MS1 run on Au2Cu2SnSb (space group I4mm) finished: volume per atom = 17.9 A^3/atom